{"compound": "VSrO2H", "space_group": "P4/mmm, no. 123", "system": "substitutional manganese impurity at the vanadium site (Mn_V), sublattice concentration 1/8", "method": "r2SCAN meta-GGA", "electronic density of states near the Fermi level (within about 0.4 eV) [states/eV per atom]": 0.244, "spin polarisation of the electronic states near the Fermi level [%]": 98.74, "total magnetic moment per cell [μB]": 18, "maximum local spin moment [μB]": 3.507}
{"compound": "4Hb-TaSe2", "system": "substitutional tellurium impurity at the selenium site (TeSe) (site 1 of 2), sublattice concentration 1/24", "method": "rVV10", "electronic density of states near the Fermi level (within about 0.4 eV) [states/eV per atom]": 0.576}
{"compound": "Ni5B3", "space_group": "Fmmm", "system": "Fe substituting for Ni (15-fold site), 1 in 20", "method": "DFT (PBEsol)", "electronic density of states near the Fermi level (within about 0.4 eV) [states/eV per atom]": 0.525, "spin polarisation of the electronic states near the Fermi level [%]": -3.10, "total magnetic moment per cell [μB]": 0.867, "maximum local spin moment [μB]": 0.879}
{"compound": "PdV2", "space_group": "Fd-3m, no. 227", "system": "neutral palladium monovacancy (v_Pd), 24 atoms per supercell", "method": "AM05", "electronic density of states near the Fermi level (within about 0.4 eV) [states/eV per atom]": 1.009}
{"compound": "WC-type ZrTe", "system": "substitutional vanadium impurity at the zirconium site, sublattice concentration 1/18", "method": "r2SCAN meta-GGA", "remark": "doubtful", "electronic density of states near the Fermi level (within about 0.4 eV) [states/eV per atom]": 0.307, "total magnetic moment per cell [μB]": 1.321, "maximum local spin moment [μB]": 2.526}
{"compound": "Ti2TaNbC4", "space_group": "R-3m", "system": "neutral Ti vacancy, 32-atom cell", "method": "r2SCAN meta-GGA", "electronic density of states near the Fermi level (within about 0.4 eV) [states/eV per atom]": 0.241}
{"compound": "CoTa", "space_group": "Cmcm, no. 63", "method": "DFT (PBEsol)", "electronic density of states near the Fermi level (within about 0.4 eV) [states/eV per atom]": 1.116}
{"compound": "La2Pd4Al3Si", "space_group": "P-4m2", "system": "Pt substituting for Pd (site 2 of 3), 1 in 16", "method": "DFT (PBEsol)", "electronic density of states near the Fermi level (within about 0.4 eV) [states/eV per atom]": 0.641}
{"compound": "Ba2S", "space_group": "P4/nmm, no. 129", "system": "neutral barium self-interstitial (Ba_i), 24 atoms per supercell", "method": "r2SCAN+SOC", "electronic density of states near the Fermi level (within about 0.4 eV) [states/eV per atom]": 0.718}
{"compound": "TaMoCN", "space_group": "P3m1", "system": "neutral C-on-N antisite (next to 6 Ta), 32-atom cell", "method": "r2SCAN meta-GGA", "electronic density of states near the Fermi level (within about 0.4 eV) [states/eV per atom]": 0.334}
{"compound": "AgPdPtMg", "space_group": "Pmmm, no. 47", "system": "neutral palladium-on-platinum antisite defect (PdPt), 32 atoms per supercell", "method": "HSE06 hybrid DFT", "electronic density of states near the Fermi level (within about 0.4 eV) [states/eV per atom]": 0.272}
{"compound": "NiCuSn6", "space_group": "R-3", "system": "Pd substituting for Ni, 1 in 4", "method": "r2SCAN+SOC", "electronic density of states near the Fermi level (within about 0.4 eV) [states/eV per atom]": 0.419}
{"compound": "Sc3NbO", "space_group": "Pm-3m", "method": "HSE06 hybrid DFT", "electronic density of states near the Fermi level (within about 0.4 eV) [states/eV per atom]": 0.795}
{"compound": "Sr2PtI", "space_group": "P21/m", "system": "neutral I vacancy, 32-atom cell", "method": "DFT (PBEsol)", "electronic density of states near the Fermi level (within about 0.4 eV) [states/eV per atom]": 0.444}
{"compound": "HgLiKF6", "space_group": "P312, no. 149", "system": "neutral potassium self-interstitial (K_i), 27 atoms per supercell", "method": "r2SCAN+SOC", "remark": "doubtful: the average over energy may be far from the value at the Fermi level itself, and can even change the other way", "electronic density of states near the Fermi level (within about 0.4 eV) [states/eV per atom]": 0.567}
{"compound": "Zr2TaSe6", "space_group": "P-1", "method": "HSE06+D3(BJ)", "electronic density of states near the Fermi level (within about 0.4 eV) [states/eV per atom]": 0.271}
{"compound": "NbTa4C4", "space_group": "I4/m, no. 87", "method": "HSE06 hybrid DFT", "electronic density of states near the Fermi level (within about 0.4 eV) [states/eV per atom]": 0.275}
{"compound": "Co7Ni2Cu", "space_group": "P3m1", "method": "HSE06 hybrid DFT", "electronic density of states near the Fermi level (within about 0.4 eV) [states/eV per atom]": 0.313, "spin polarisation of the electronic states near the Fermi level [%]": -27.18, "maximum local spin moment [μB]": 2.176}
{"compound": "Sn2Zr3Sc", "space_group": "P-4m2, no. 115", "system": "neutral carbon interstitial defect (C_i), 24 atoms per supercell", "method": "DFT-LDA", "electronic density of states near the Fermi level (within about 0.4 eV) [states/eV per atom]": 0.783}
{"compound": "Zr6In2N", "space_group": "Fm-3m", "system": "P substituting for N, 1 in 4", "method": "SG4", "electronic density of states near the Fermi level (within about 0.4 eV) [states/eV per atom]": 0.974}
{"compound": "In4IrLa", "space_group": "Pmma, no. 51", "system": "neutral iridium monovacancy (VIr), 24 atoms per supercell", "method": "TM", "remark": "doubtful: the average over energy may be far from the value at the Fermi level itself, and can even change the other way", "electronic density of states near the Fermi level (within about 0.4 eV) [states/eV per atom]": 0.432}
{"compound": "Pd2PtSrAs", "space_group": "C2/m, no. 12", "system": "substitutional magnesium impurity at the strontium site (MgSr), sublattice concentration 1/6", "method": "r2SCAN+SOC", "electronic density of states near the Fermi level (within about 0.4 eV) [states/eV per atom]": 0.433}
{"compound": "Sr3Si5", "space_group": "P31m", "system": "neutral Si vacancy (8-fold site), 48-atom cell", "method": "HSE03", "electronic density of states near the Fermi level (within about 0.4 eV) [states/eV per atom]": 0.265}
{"compound": "BiInTi6", "space_group": "Pm-3, no. 200", "method": "r2SCAN meta-GGA", "electronic density of states near the Fermi level (within about 0.4 eV) [states/eV per atom]": 1.417}